Computed values

r2SCAN gives Er₂Rh₉B₆ in P6/mmm an elastic shear modulus of 110 GPa and a modulus of elasticity of 283 GPa. r2SCAN predicts that YBiO4 in P2/c has an atomic volume of 13.2 Å³ per atom. r2SCAN+rVV10 predicts that L-antimony(III) oxyfluoride has a computed smallest direct gap of 3.86 eV. r2SCAN+rVV10 gives BaIr in R3̄m a ΔEf of -0.25 eV atom⁻¹. HSE06 gives LiSc₂O in R3̄m a computed band gap of 0.00 eV. the study of a defect (r2SCAN, against HSE06's band edges) gives ruthenium replacing silver (Ru(Ag)) in Ag₂CdSiTeS₃ in Cm a mid-gap defect formation energy in the most favourable chemical-potential limit of 2.56 eV. r2SCAN gives cadmium metagermanate ilmenite a mass per unit volume of 6.83 g/cm3, a formation energy with respect to competing phases of 12 meV atom⁻¹ and an E_coh per atom of 4.33 eV atom⁻¹. Experimentally, CdGeO3 (diopside type, C2/c) has a density of 5.7 g/cm³ (direct density measurement). r2SCAN predicts that Ba₂Zn₃Si in Fmmm has an atomic volume of 27.7 Å³ per atom. r2SCAN gives Ca2LaIr in Pnma an average formation energy E_f for a vacancy set of 1.44 eV. the study of doping limits (r2SCAN+rVV10, against HSE06's band edges) gives K₂HgSnS₄ in I4̄2m an n-type doping limit below the conduction band minimum of 0.59 eV. HSE06+D3 gives Zn4Te2SeS in I-42m a magnetization M of 0.00 Bohr magnetons per atom. r2SCAN gives MgCd₂Se₂S in Cc a ΔEf of -1.02 eV atom⁻¹. PBEsol gives Sc₅Pt₂Sb in I4/mcm an atomic volume of 20.5 Å³ per atom. r2SCAN gives a neutral oxygen vacancy (V(O)) in Mn₂ScO₄ in Imma (μ_O at the O-rich limit) a formation energy of 4.28 eV. r2SCAN predicts that the (011̄2) surface plane of Y₁₈Cu₆GeSi₅S₄₂ in R3 (remark: perhaps lowered by a distortion) has a surface energy of 0.70 J m-2. r2SCAN+rVV10 predicts that Ca2ZnSi2O7 in P-421m has an electron band mass of 0.49 mₑ. r2SCAN gives BiIr₂O₆ in P3̄1m a magnetization M of 0.00 Bohr magnetons per atom. r2SCAN predicts that LaIr₂In₇ in I4/mmm has a magnetization M of 0.00 Bohr magnetons per atom. HSE06 gives CaFeReO₆ in Pc a max. atomic moment of 3.98 μ_B, a magnetization of 0.00 T and an energy advantage of parallel spin alignment over the best alternative arrangement of -32 meV per magnetic atom. RPBE gives the (0001) surface plane of Pd₂Te₃ in R3̄m an adsorption energy of OH calculated with the RPBE functional of 0.96 eV, an adsorption energy of OOH calculated with the RPBE functional of 4.20 eV and a difference in adsorption energies ΔΔE_ads(OH − OOH) at the RPBE level of -3.235 eV. the study of doping limits (r2SCAN+rVV10, against HSE06's band edges) gives MgGeAs2 in I-42d an n-type doping limit below the conduction band minimum of 0.17 eV, an EF − EV at the p-type doping limit of 0.14 eV and a minimum of the electron and hole doping limits of 0.14 eV. HSE06+D3 gives Li₂CaGeSe₄ in I4̄2m an atomic volume of 21.5 Å³ per atom. r2SCANh gives In₇Ga₂₄TiN₃₂ in P4̄3m an atomic volume of 12.2 Å³ per atom. r2SCAN gives spinel nickel germanate a fully quasi-harmonic mean linear thermal expansivity at T = 300 K computed with r2SCAN of 6.1 ×10⁻⁶ K⁻¹ and a fraction of the positive contribution to thermal expansion canceled by modes with negative Grüneisen parameters at 300 K (r2SCAN) of 0.00 %.